Crystal & Symmetry & Case & Functional & Remark & Result \\
\hline
MoSi$_{2}$ & I4/mmm & cleavage fracture on a (001) plane decorated with Ti_Mo substitutional defects, C11b structure, Ti sheet of 2.44 nm⁻² or 1 per 4 primitive surface cells, uncharged cell, fracture plane between atomic layers spaced 1.33 Å, Si outermost on each face, relaxed cleaved surface carrying the Ti & r²SCAN & - & QTAIM atomic charge q(Ti) 1.25 e; minimum Ti-Si distance 2.547 angstrom; height h_Ti above the highest host surface atom -0.93 angstrom \\
AlN glass & - & reaction Al-N + CH3OH → Al-OCH3 + H-N of one molecule with one Al-N bond, one typical site: 1.92 Å bond, attacked Al with 4 N neighbors, leaving N with 4 Al neighbors, angles to the bond 102°, 106° and 124° & r2SCAN+rVV10 & this method missed its lab check on reaction energies; a learned potential made the glass; other bonds change too; the search is unsure in glasses with a metal; the molecule falls apart with no barrier; the attacked bond doesn't fully break & Δ$_{r}$E relative to the infinitely separated molecule and glass, negative if exoergic 4.58 eV \\
gaseous Te(OMe)2 & - & name: dimethoxotellurium & binary-encounter-Bethe (BEB) theory on Hartree-Fock orbitals with an ωB97M-V threshold & this method missed its lab check & peak electron-impact TICS 13.0 Å² \\
Al on Si's site near the interface of pseudomorphic Si0.75Ge0.25 on Si(001) & - & 2.0 Å into the Si from interface 1, at a site bonded to 4 Si & HSE & one site in one model & net spin moment, q = -1 0.00 μ_B; minimum bond length at the Al atom (Al–Si bond), charge state -1 2.414 angstrom; atomic charge of Al in the intrinsic atomic orbital basis, charge state -1 -0.01 e \\
monoclinic-phase (P21/c) Hf$_{0.5}$Zr$_{0.5}$O$_{2}$ (001) capacitor with shorted O-terminated IrO$_{2}$(100) top and bottom electrodes & - & 8 cation planes thick, ordered alloy, clamped to the polar phase's lattice, twofold axis a along the polar phase's long axis, rutile IrO2 strained to fit the film, abrupt single-domain model, at the narrower of its two interfaces & r2SCAN+rVV10 & not checked against measurements; the film reconstructed here & number of contacts per unit area between film O and electrode Ir atoms 7.6 per nm²; minimum O(film)–Ir(electrode) interatomic distance d$_{min}$ 1.94 angstrom; average O–Ir contact length (O in the film, Ir in the electrode) 2.04 angstrom; number of contacts per unit area between film Hf and electrode O atoms 5.0 per nm²; minimum Hf(film)–O(electrode) interatomic distance d$_{min}$ 2.07 angstrom; average Hf–O contact length (Hf in the film, O in the electrode) 2.16 angstrom \\
a single Ir adatom at an A step (with a square microfacet) of Re(0001) & - & - & RPBE & the same calculation in r2SCAN+rVV10 missed its lab check on metal adatoms & E$_{ads}$ at the step foot (vs. free atom, negative = bound) -7.323 eV \\
amorphous oxide with a metal composition of In:Ga:Zn = 5:1:6 & - & In atom (bonded to 5 O at 2.09 to 2.19 Å), sample 5, generated by quenching, no defect introduced & r2SCAN with semicore states & such values missed their lab check, which had only other elements; a learned potential made the glass & ¹¹⁵In C_Q 159 MHz \\
As$_{2}$Se$_{3}$ glass & - & one CO molecule, min.-energy site, 1 cell, d(center–nearest atom) = 2.88 Å in pristine glass, min. contact d(O···Se) = 3.19 Å & rev-vdW-DF2 on r2SCAN+rVV10 geometries & not checked against measurements; a learned potential made the glass & binding energy of the dissolved species in the host (free gas as zero, negative if bound) -0.13 eV \\
formation of [Fe(CN)$_{3}$(H$_{2}$O)$_{3}$] from [Fe(CN)$_{2}$(H$_{2}$O)$_{4}$]⁺ and CN⁻ in aqueous solution with loss of H$_{2}$O & - & ligand, in any protonation state: cyanide & r2SCAN-D4/SMD//B3LYP-D4 with 12 explicit outer waters & the same calculation in ωB97M-V/SMD missed its lab check; the method's mean absolute error on like measurements is 2.9 log units & log10 K$_{assoc}$ at T = 25 °C 12.5 \\
BaSnO3 & Pm-3m & (110) surface, cubic perovskite structure, 17.5 Å slab, relaxed in the 1×1 cell, a cut that shares one atomic plane's atoms between the two sides, with O outermost on both sides, for the Ba atom 0.97 Å below the outermost atom & r²SCAN & may depend on the slab's thickness & outward displacement from the ideal bulk position 0.21 angstrom; lateral displacement relative to the bulk-terminated position 0.14 angstrom; Bader effective charge Q 1.59 e; minimum Ba-O distance 2.603 angstrom \\
elementary step Ir(cyclo[CCH$_{2}$CH$_{2}$CHCHCH$_{2}$CH$_{2}$CH])(ads) → Ir(ads) + cyclo[CCH$_{2}$CH$_{2}$CHCHCH$_{2}$CH$_{2}$CH](ads) on Ir(111) at an N precoverage of 3.9 nm⁻² & - & 1.03 nm² of surface per periodic cell & rev-vdW-DF2 & this method puts whole depositions too far uphill; the layer rearranges into a higher form than its reference, and a lower one may exist & reaction energy for separately adsorbed reactants and products 1.52 eV \\
monoclinic HfO2 & P21/c & C on O's site next to Mg on Hf's site, charge 0, spin 1, on the O site with 3 Hf at a mean 2.08 Å, about C1 symmetry, nucleus: C with 1 O at 1.33 Å, 3 Hf at 2.34 to 2.74 Å and 1 Mg at 2.36 Å, part of the defect and with the most spin & r2SCAN on HSE06 geometries & the ground state is unsure & spin-up minus spin-down electron count in the atom's Voronoi cell 1.225 electrons \\
wurtzite GaN & P63mc & Zn on Ga's site next to interstitial Be, charge +1, atom: Be with 3 N at 1.65 to 1.75 Å, 1 Zn at 2.23 Å and 4 Ga at 2.27 to 2.61 Å, part of the defect & r2SCAN ΔSCF & such values missed their lab check, which had only other elements & Be 1s binding energy minus that of beryllium substituting for gallium in charge state -1 2.16 eV \\
bare Mo(110) surface & - & band of the rock of CH3 bonded to N (the 3rd highest in wavenumber of 4 such; one mode per cell) at the reacting site before the step NMe2* → NMe* + CH3* (earlier: NMe2 is adsorbed alone), cell covering 1.1 square nanometres & r2SCAN+rVV10 & not checked against measurements & IR intensity per cell with the field normal to the surface 0.0 km/mol \\
antipolar o-Hf$_{0.5}$Zr$_{0.5}$O$_{2}$ (010) film (Pbca, freestanding, 6 cation layers thick) & - & indices based on a 10.0 × 5.2 × 5.1 Å unit cell, layered Hf/Zr ordering, 2 adsorbed HF per face, 51 Å² surface cell & r2SCAN+rVV10 & not checked against measurements; sensitive to the arrangement of H & average cation–OH bond length for OH coordinated to 2 cations on the lower-vacuum-level face 2.18 angstrom; mean q$_{Bader}$ of OH bound to 2 cations (face with lower E$_{vac}$) -0.65 e \\
SiF$_{2}$I* on Si-terminated HfSi(210) (cell axes b < c < a) & - & - & RPBE//rev-vdW-DF2 & the same calculation in rev-vdW-DF2 missed its lab check & ΔE$_{f}$ [HF(g)/SiH$_{4}$(g)/HI(g)/H$_{2}$(g) reference] -3.63 eV \\
O interstitial near the interfaces of a HfO$_{2}$/SiO$_{2}$/Si(001) gate stack & - & 0.6 Å into the Si from interface 1, the upper (001) face of Si against SiO2, bonded to 2 Si at charge 0, bonded to 2 Si at charge -2, Fermi level at the VBM of Si, against O2 molecules & HISS & one site in one model; its rebonding leaves an atom further out short of a bond; its depth differs with its charge; not checked against measurements & ΔH$_{f}$ (q = -2) 0.88 eV \\
InGaZnO$_{4}$ & P2/m & Zn-site Al adjacent to a missing Ga atom, cation-ordered structure, total magnetic moment 1 μB for q = +1 and 0 μB for q = 0 & HISS & one charge is never the lowest (negative U); from an extrapolated curve; such barriers missed their lab check, and real ones can be far lower & height of the crossing point above the initial-state minimum in the configuration coordinate diagram, hole capture at q = 0 0.07 eV \\
amorphous In-Ga-Zn oxide (In:Ga:Zn = 1:4:1) & - & metal with a share of the trapped electrons at an O vacancy holding one H (charge -1; with two electrons trapped on metals) & LAK ΔSCF on r2SCAN geometries & not checked against measurements; a learned potential made the glass; some sites may ionize in a larger cell; some sites include a lasting rearrangement of the glass; most sites are probably less stable than at charge +1 & 1σ spread of the Ga 2p core-level binding-energy shift over 31 sites where that atom is Ga 0.29 eV; 1σ spread of the In 3d core-level binding-energy shift over 11 sites where that atom is In 0.40 eV; 1σ spread of the Zn 2p core-level binding-energy shift over 4 sites where that atom is Zn 0.39 eV \\
alpha-quartz SiO2 & P3221 & Al on Si's site next to interstitial Li, charge -1, spin 1/2, about C1 symmetry, nucleus: Al with 4 O at 1.70 to 1.76 Å and 1 Li at 2.56 Å, part of the defect, 5.06 Å from the atom with the most spin & HSE & this charge is never the stable one; the sign means little, as η is near 1 & e²qQ/h of ²⁷Al 7.73 MHz; electric field gradient asymmetry parameter 0.94 \\
a shorted capacitor of polar (Pca21) Hf0.5Zr0.5O2 (001) on Ti-ended TiN(111) and under Ta-ended TaN(111) & - & 8 cation planes thick, ordered alloy, rock-salt TiN and rock-salt TaN strained to fit the film, abrupt single-domain model, polarization counted from cubic fluorite, polarized toward the top interface & RPBE on r2SCAN+rVV10 geometries & not checked against measurements & electric field across the film thickness (negative when opposing the polarisation) 4.3 MV/cm \\
monoclinic (P21/c) HfO2 with Ce on 12.5% of the cation sites & - & clamped to the polar phase's (111) plane at +2% biaxial strain, in its own lowest orientation, one quasi-random Hf28Ce4O64 cell & r2SCAN+rVV10 & - & mean Bader net atomic charge on cerium 2.40 e \\
amorphous In-Ga oxide (In:Ga = 3:1) & - & O atom (bonded to 4 In; 3.04 Å from the defect) at an O vacancy holding one H (charge +1; as H on metal; the missing O was bonded to 4 In; nearest metals In at 1.9 Å, In at 2.3 Å, In at 2.6 Å, In at 2.8 Å and In at 3.3 Å) & LAK on r2SCAN geometries & such values missed their lab check; a learned potential made the glass & C_Q(¹⁷O) 2.26 MHz \\
Se vacancy with added N close to the interface between amorphous Al$_{2}$O$_{3}$ and the underlying monolayer WSe$_{2}$ & - & defect depth 1.6 Å from interface 1, host monolayer WSe$_{2}$ & HSE06+D3(BJ) & one site in one model; includes a wider rearrangement of the stack; not checked against measurements & energy gain on capture of a free N atom (positive if bound) without change of the charge state 0 6.61 eV; energy gain on capture of a free N atom (positive if bound) without change of the charge state -1 7.40 eV; binding energy (positive if bound) relative to a free N atom, Fermi level at the VBM of monolayer WSe$_{2}$ 6.61 eV; ΔE$_{b}$ (positive if bound) vs. a free N atom, E$_{F}$ = (E$_{VBM}$ + E$_{CBM}$)/2 of monolayer WSe$_{2}$ 7.05 eV; ΔE$_{b}$ (positive if bound) vs. a free N atom, E$_{F}$ = E$_{c}$ of monolayer WSe$_{2}$ 7.40 eV \\